DFT results

GdTl3 (Pm-3m, #221) / r2SCAN / largest atomic moment 7.23 μB / magnetisation 0.00 T / size of the spin polarisation at Fermi level 0.00 % / lead of parallel spins over the best other order -9 meV per magnetic atom